Simulation summary

* clean monoclinic HfO$_{2}$($\bar{1}$11) slab, O atom (bonded to C; 2.7 Å above the adsorbate-free surface's top heavy atom; one of 2 alike) of intact adsorbed W(CO)6, adsorbed at a surface density of 0.76 × 10¹⁴ per cm²: r2SCAN on r2SCAN+rVV10 geometries Bader atomic charge q(O) in the electronic ground state -1.15 e, q$_{Bader}$(O) with the core hole (hole charge included) -0.69 e, screening electrons gained by the adsorbate with the core hole (Bader count, which overstates charge transfer) 0.14, spread of the O 1s initial-state shifts across like atoms (highest minus lowest) 0.26 eV